formula	symmetry	case	functional	density of electronic states g(E) within roughly 0.2 eV on either side of the Fermi level [states/eV per atom]	E_strain [meV per atom]	uniaxial stress σ (positive in tension) [GPa]
CoAu2CuSn4	P2/m	+1.5% uniaxial strain along [001], other dimensions held	PBEsol	0.531	1.907	2.122